Compound  System  Functional  Remark  Result
CH3CH(CH3)OH* → CH3C(CH3)OH* + H* on Ir(111) precovered with 11.6 F/nm²  surface cell area 1.03 nm²  harmonic transition-state theory on r²SCAN+rVV10//rev-vdW-DF2  the same calculation in rev-vdW-DF2 missed its lab check on clean surfaces' barriers; the barrier may be too low, as DFT didn't follow the whole path; any barrier to entering the layer is left out; may be too fast, as any rise to the separated fragments isn't counted  log10 of the reaction probability per collision from the gas (300 °C, if the layer doesn't block it) 0.0
reaction Rh(acac)3* → Rh(acac)2* + acac* on Si-terminated MnP-type RhSi(011) (axes b < a < c) precovered with 2.5 N(CH3)2 per nm²  1.58 nm² cell, acac: acetylacetonate  harmonic transition-state theory on RPBE//rev-vdW-DF2  a lower path may have been missed; any barrier to entering the layer is left out; may be too fast, as any rise to the separated fragments isn't counted  log10 of the reaction probability per collision from the gas (300 °C, if the layer doesn't block it) -42.7
H2O* → OH* + H* on Mo(110) precovered with 15.2 O/nm²  surface cell area 1.12 nm²  harmonic transition-state theory on optB88-vdW//rev-vdW-DF2  the same calculation in rev-vdW-DF2 missed its lab check on clean surfaces' barriers; the barrier may be too high, as the path starts above the reactants' lowest state; the surface itself rearranges; the layer rearranges into a higher form than its reference, and a lower one may exist  log10 of the reaction probability per collision from the gas (300 °C, if the layer doesn't block it) -30.0
N2H4* decomposition to 2 NH2* on the (0001) surface of ruthenium already carrying 1.3 cyclopentadienyl (Cp) groups per square nanometer  surface cell area 1.59 nm²  harmonic transition-state theory on RPBE//rev-vdW-DF2  any barrier to entering the layer is left out  log10 of the reaction probability per collision from the gas (300 °C, if the layer doesn't block it) -3.2
*C2H4 → *CH2CH + *H on CH3C*-precovered Rh(111), 6.0 CH3C* nm⁻²  surface cell area 1.01 nm²  harmonic transition-state theory on optB88-vdW//rev-vdW-DF2  the same calculation in rev-vdW-DF2 missed its lab check on clean surfaces' barriers; any barrier to entering the layer is left out  log10 of the reaction probability per collision from the gas (300 °C, if the layer doesn't block it) -1.8
AlH(CH3)2* fragmentation step giving AlH(CH3)* + CH3* on an IrAl(110) slab with an Al/Ir mixed termination  -  harmonic transition-state theory on optB88-vdW//rev-vdW-DF2  the same calculation in rev-vdW-DF2 missed its lab check on barriers; it probably has a faster way to split  log10 of the reaction probability per collision from the gas (300 °C) 0.0
reaction Ni(iPr-amd)2* → Ni(CH3CH(CH2)NC(CH3)NCH(CH3)CH3)(iPr-amd)* + H* on Al/Ni-terminated NiAl(110) precovered with 8.5 H per nm²  1.64 nm² cell, iPr-amd: N,N'-diisopropylacetamidinate  harmonic transition-state theory on optB88-vdW//rev-vdW-DF2  the same calculation in rev-vdW-DF2 missed its lab check on clean surfaces' barriers; any barrier to entering the layer is left out; may be too fast, as any rise to the separated fragments isn't counted  log10 of the reaction probability per collision from the gas (300 °C, if the layer doesn't block it) -6.5
the reaction Al(C2H5)3* → Al(C2H5)2* + C2H5* on Al-terminated θ-CuAl2(001) precovered with 4.1 C2H5 per nm²  1.46 nm² cell  harmonic transition-state theory on optB88-vdW//rev-vdW-DF2  the same calculation in rev-vdW-DF2 missed its lab check on clean surfaces' barriers; the layer rearranges into a higher form than its reference, and a lower one may exist; getting through the layer probably has a higher barrier; may be too fast, as any rise to the separated fragments isn't counted  log10 of the reaction probability per collision from the gas (300 °C, if the layer doesn't block it) -3.2
TiSi2(111) surface reaction TiBr4* → TiBr3* + Br* (C54 structure, Si-terminated slab, 10.3 at./nm² of preadsorbed Cl)  surface cell area 1.36 nm²  harmonic transition-state theory on optB88-vdW//rev-vdW-DF2  the same calculation in rev-vdW-DF2 missed its lab check on clean surfaces' barriers; the layer has a lower arrangement that the search missed; the saddle has no imaginary mode on a rigid slab; the surface itself rearranges; counts from the reactant's rearranged layer; the top may be too high, as its layer is in a higher form than the reactant's; may include a further rebuilding of the surface; may be too fast, as any rise to the separated fragments isn't counted  log10 of the reaction probability per collision from the gas (300 °C, if the layer doesn't block it) -9.0
MoOBr4* → MoBr4* + O* on the Si-terminated (10-11) surface of hexagonal MoSi2  -  harmonic transition-state theory on RPBE//rev-vdW-DF2  only an estimate, as no saddle converged; further bonds break past the saddle  log10 of the reaction probability per collision from the gas (300 °C) 0.0
the reaction Ni(tmeda)Cl2* → Ni(CH3N(CH2)CH2CH2N(CH3)CH3)Cl2* + H* on Ni/Si-terminated NiSi(111) precovered with 2.6 Si per nm²  1.54 nm² cell, tmeda: tetramethylethylenediamine  harmonic transition-state theory on r²SCAN+rVV10//rev-vdW-DF2  the same calculation in rev-vdW-DF2 missed its lab check on clean surfaces' barriers; may be too fast, as any rise to the separated fragments isn't counted; may be bound too weakly, as this method favours another spin  log10 of the reaction probability per collision from the gas (300 °C) -8.5
decomposition of chemisorbed or physisorbed AlClI2 to surface-bound AlClI and I on Al/Co-terminated CoAl(110)  -  harmonic transition-state theory on rev-vdW-DF2  this method missed its lab check on barriers  log10 of the reaction probability per collision from the gas (300 °C) 0.0